| formula | case | method | remark | isotropic hyperfine parameter A_iso of ¹⁴N [MHz] | dipolar hyperfine coupling T of ¹⁴N (A∥ = A_iso + 2T) [MHz] | ¹⁴N quadrupole coupling constant e²qQ/h [MHz] | ∫(ρ↑ − ρ↓) dV over the atom's Voronoi cell [electrons] |
|---|---|---|---|---|---|---|---|
| β-Si₃N₄ | P_Si center, charge 0, spin 1/2, about C1 symmetry, nucleus: N with 1 P at 1.67 Å and 2 Si at 1.74 to 1.76 Å, 1.67 Å from the atom with the most spin | DD-PBE0 on HSE06 geometries | this charge is never the stable one | 64.6 | 3.35 | -2.50 | 0.096 |